We ran r²SCAN on a (111) slab of CaLa<sub>2</sub>TiO<sub>6</sub> (P2<sub>1</sub>/c) (O termination above O and 2 O) and found that its Δz of surface O (positive away from the slab center) is -0.47 Å.